Na1 Pd1 Pt1 Zn3 in #20 | r2SCAN | bulk modulus: 65 GPa